Computed values

Task: estimate the PBEsol result for the orthorhombic Sr2HfTe4(010) surface (Pbam, #55) (t_film = 6.6 Å).
Answer: E_vac − E_CBM 3.89 eV

Q: What does HSE06 give for Sb_{Ge} in orthorhombic Ba4GeP (Fddd, #70) (substituted fraction x = 1/4) (remark: doubtful: it includes the strain energy of another functional's geometry)?
A: The ΔE_sub is -1.39 eV.

Q: What does revTPSS give for rhombohedral HfSnTaSe6 (R3, #146) (remark: doubtful: it includes the strain energy of another functional's geometry)?
A: The enthalpy of formation is -0.82 eV/atom.

Task: estimate the PBEsol result for the cubic Ir3Rh(111) surface (Pm-3m, #221) (t_film = 17.6 Å).
Answer: vacuum work function 5.53 eV

Q: What does r2SCAN give for orthorhombic CsKSb3 (Fmmm, #69)?
A: The cell parameter a is 9.250 Å, the length of lattice vector b is 10.92 Å and the unit-cell edge length c is 17.71 Å.

Task: estimate the GW (G0W0@HSE06) result for monoclinic BiSbS3 (C2/m, #12).
Answer: calculated energy band gap 1.19 eV

Task: estimate the r2SCAN result for the hexagonal La2PdCuGe2(11-20) surface (P-6m2, #187) (t_film = 6.4 Å).
Answer: calculated energy band gap 0.00 eV

Task: estimate the r2SCAN result for the hexagonal YCuSi(11-20) surface (P-6m2, #187) (t_film = 12.2 Å).
Answer: average nearest-neighbor distance 2.521 Å, film thickness t from the outermost nuclear positions 10.08 Å and shortest nearest-neighbor distance 2.284 Å

Task: estimate the HSE06 result for Mg6Pd2AlGa (Pmm2) (remark: doubtful: it includes the strain energy of another functional's geometry).
Answer: energy relative to the composition-weighted average of Mg3PdGa and Mg3PdAl in their Pmmn forms 0.745 meV/atom

Task: estimate the AM05 result for neutral v_{S} in rhombohedral CsScS2 (R-3m, #166) (28-atom simulation cell) (remark: doubtful: the moment doesn't fit the electron count, so bands are partly filled on this k-mesh).
Answer: net spin magnetic moment per cell 1.378 Bohr magnetons and maximum spin magnetic moment on a single atom 0.084 Bohr magnetons

Q: What does LDA give for neutral Ag_{Ca} in trigonal Ca3Ag3As2Sb (P31m, #157) (27-atom simulation cell)?
A: The calculated largest gap near EF is 0.272 eV and the calculated HOMO-LUMO gap is 0.000 eV.

Q: What does HSEsol give for the tetragonal TaRhAl2(110) surface (P4/mmm, #123) (t_film = 4.1 Å) (remark: doubtful: it includes the strain energy of another functional's geometry)?
A: The γ_surf is 2.17 J/m2.

Task: estimate the HSE06 result for Mg substituting for Sc in ScCu5 (F-43m) (25% Mg).
Answer: density of states within about 0.4 eV of the Fermi energy 0.394 states/eV per atom

Task: estimate the r2SCAN result for the tetragonal TiCrN(100) surface (P4/nmm, #129) (t_film = 7.3 Å) (remark: doubtful).
Answer: density of states within about 0.2 eV of the Fermi energy 0.459 states/eV per atom, spin polarization around the Fermi energy -0.05 % and maximum spin magnetic moment on a single atom 2.674 Bohr magnetons

Task: estimate the rVV10 result for an isolated sheet of monoclinic Pt3SSe2Te3 (Cm, #8) (1L nanosheet).
Answer: enthalpy of formation -0.18 eV/atom

Task: estimate the r²SCAN+SOC result for a neutral Cu-on-In antisite in Y3Cu2In3 (P31m) (24-atom cell, from the pure elements).
Answer: E_f 1.09 eV

Task: estimate the r2SCAN result for orthorhombic W3S7O2 (Cmmm, #65).
Answer: enthalpy of formation -0.35 eV/atom

Q: What does r2SCAN give for Zr3Hf2TiPd6 (Cmmm)?
A: The density of states within about 0.4 eV of the Fermi energy is 0.891 states/eV per atom and the energy relative to the composition-weighted average of ZrTiPd2 and ZrHfPd2 in their P4/mmm forms is 2.439 meV/atom.

Task: estimate the r2SCAN result for the (010) surface of Sr2Ag2ZrS5 (C2/m) (7.7 Å film).
Answer: E_vac − E_CBM 3.38 eV

Task: estimate the PBEsol result for Au substituting for Pd in RuPdP (F-43m) (1 in 8).
Answer: density of states within about 0.4 eV of the Fermi energy 0.398 states/eV per atom

Q: What does HSE06 give for Ir4Sb4TeS3 (R3)?
A: The atomic volume is 19.3 Å^3/atom.

Q: What does LDA give for cubic ZrAuIn (F-43m, #216)?
A: The calculated energy band gap is 0.46 eV.

Q: What does mBEEF give for neutral Sc_{Ag} in cubic ScZrIrAg (F-43m, #216) (32-atom supercell, referenced to the pure elements)?
A: The E_f is 0.93 eV.

Q: What does LDA give for an isolated sheet of triclinic HMnCl3 (P-1, #2) (1L nanosheet) (remark: not the ground state)?
A: The E_vac − E_CBM is 4.70 eV.